Simulation summary

wurtzite-derived Mg2SbN3 [Cmc21]
functional: r2SCAN+rVV10
computed direct band gap: 1.97 eV

Zn2WMo2O8 [Cmc21]
functional: r2SCAN
atomic volume: 11.0 A^3/atom

monoclinic TaLi5O5 [C2/m]
functional: DD-r2SCANH with spin-orbit coupling
computed energy gap: 6.86 eV

monoclinic GaMgSiAs3 [Cc]
functional: r2SCAN+rVV10
magnetization M: 0.00 μB per atom